1. Pb<sub>3</sub>GeSe<sub>6</sub> (space group Pm, no. 6): rev-vdW-DF2 (remark: doubtful: the cell and its end members may not have kept one structure) ΔH<sub>mix</sub> relative to Ge<sub>2</sub>Se<sub>3</sub> (R-3m) and Pb<sub>2</sub>Se<sub>3</sub> (R-3m) 24.64 meV per atom
2. Sc<sub>3</sub>ZrO (space group Cm, no. 8), neutral O vacancy (V<sub>O</sub>) (next to 5 Sc and 1 Zr), 30-atom supercell, elemental reference states: vdW-DF (remark: doubtful: it includes the strain energy of another functional's geometry) formation enthalpy 6.20 eV
3. L12 AuCu3 (space group Pm-3m), Re substituting for Au, 1 in 8: r²SCAN substitution energy E<sub>sub</sub> 1.96 eV
4. BaMoSbO6 (space group P312): PBEsol+DMFT maximum PM-phase persistent d-shell moment 0.684 μB, largest instantaneous d-electron local moment 1.622 μB
5. MnCo<sub>3</sub>Ni<sub>4</sub>Al<sub>8</sub> (space group I4/mmm, no. 139): PBEsol density 6.115 g/cm3, average nearest-neighbour interatomic distance 2.454 Å, lattice constant a 5.751 Å, cell parameter along the c axis 11.21 Å, mean separation ⟨d⟩ between manganese and its 12 closest neighbors 2.582 Å, mean separation ⟨d⟩ between cobalt and its 12 closest neighbors 2.581 Å
6. Cr3N2 (space group R-3c), neutral N vacancy, 40-atom cell: PBEsol (remark: doubtful: the average over energy may be far from the value at the Fermi level itself, and can even change the other way) near-Fermi-level density of states (DOS, window half-width ≈ 0.4 eV) 1.024 states/eV per atom
7. CsRbS2 (space group Imm2), neutral Rb vacancy, 32-atom cell: PBEsol (remark: doubtful: the moment doesn't fit the electron count, so bands are partly filled on this k-mesh) cell spin magnetic moment 0.574 μB, largest local spin magnetic moment μ<sub>spin</sub> 0.046 μB
8. LaZnSbS (space group R-3m, no. 166), Sc on the La site (Sc<sub>La</sub>), 1-in-8 replacement: optPBE-vdW calculated occupied-unoccupied gap 0.000 eV
9. ScPd4CuGa2 (space group P4/mmm), neutral Pd-on-Sc antisite, 32-atom cell, from the pure elements: BEEF-vdW (remark: doubtful: it includes the strain energy of another functional's geometry) formation enthalpy 1.04 eV
10. Sc2InSe (space group R-3m): r²SCAN cell volume per atom 22.5 A^3/atom
11. Pt<sub>8</sub>Cu (space group I4/mmm, no. 139): MS1 (remark: doubtful: it includes the strain energy of another functional's geometry) E<sub>form</sub> -0.06 eV per atom
12. Li<sub>2</sub>CuAs (space group P-3m1, no. 164), Na on the Li site (Na<sub>Li</sub>), 1-in-36 replacement: PET-OMAD-S (machine-learned potential) substitution energy E<sub>sub</sub> 0.76 eV
13. Cu<sub>2</sub>HgSnSe<sub>2</sub>Te<sub>2</sub> (space group C2, no. 5): LDA near-Fermi-level density of states (DOS, window half-width ≈ 0.4 eV) 0.166 states/eV per atom
14. Hf<sub>3</sub>SnO<sub>8</sub> (space group P-43m, no. 215): r²SCAN incompressibility 246 GPa
15. Ba<sub>3</sub>MgGe<sub>2</sub> (010) surface (space group Ibam, no. 72), 15.3 Å thick: r²SCAN valence band maximum below the vacuum level 1.97 eV
16. YInSe<sub>2</sub> (11-20) surface (space group R3m, no. 160), 8.1 Å thick: MACE-MPA-0 (machine-learned potential) surface energy σ 0.51 J/m^2